According to optB88-vdW, a $\mathrm{Ge_{Ga}}$ center (5-fold site) in orthorhombic LaIrPtGa$_2$ (Cmme) (1 in every 12 substituted) has a density of electronic states g(E) within roughly 0.4 eV on either side of the Fermi level of 0.523 states/eV per atom.
According to SevenNet-l3i5 (machine-learned potential), a neutral $\mathrm{V_{Nb}}$ center in monoclinic Sr$_2$Nb$_2$O$_7$ (C2/m) (33-atom simulation cell, with respect to the elemental phases) has an E$_{form}$ of 12.4 eV.
At the PET-MAD-S 1.6 (machine-learned potential) level, the (11$\bar{2}$0) face of hexagonal SrHgSn (P6$_3$mc) (7.4-Å-thick slab) shows an E$_{surf}$ of 0.7 J m⁻².
According to mBEEF, the (11-20) surface of NbCu2 (P6/mmm) (8.5 Å film) (remark: doubtful: it includes the strain energy of another functional's geometry) has an E$_{surf}$ of 2.2 J m⁻².
According to HSE12, monoclinic Mo$_2$SeTe$_3$ (C2/m) has a calculated VBM–CBM gap of 1.3 eV.
According to SevenNet-l3i5 (machine-learned potential), cubic HfRuFeGa (F$\bar{4}$3m) has a lowest optical phonon frequency at Γ (imaginary shown as negative) of 93.47 cm^-1.
At the r²SCAN level, BaAgZn2 (R3m) shows an E$_f$ of -0.2 eV atom⁻¹.
According to HSE06, AgCuZn2 (I-4m2) has a density of electronic states g(E) within roughly 0.4 eV on either side of the Fermi level of 0.187 states/eV per atom.
At the PBEsol level, the (010) surface of La6CO5 (C2/m) (10.9 Å film) shows a calculated VBM–CBM gap of 0.0 eV.
At the r²SCAN level, a neutral Ca vacancy in Ca2ZnGa7 (P-4m2) (30-atom cell) shows a density of electronic states g(E) within roughly 0.4 eV on either side of the Fermi level of 0.261 states/eV per atom.
According to N12, a $\mathrm{P_{S}}$ center in tetragonal Co$_2$AgS$_4$ (I4$_1$/amd) (1 in every 16 substituted) has a density of electronic states g(E) within roughly 0.4 eV on either side of the Fermi level of 0.492 states/eV per atom.
At the MS0 level, a neutral $\mathrm{Ba_{i}}$ center in tetragonal Ba$_2$Au$_4$AlGe$_3$ (P$\bar{4}$m2) (30-atom simulation cell, with respect to the elemental phases) (remark: doubtful: it includes the strain energy of another functional's geometry) shows an E$_{form}$ of 2.5 eV.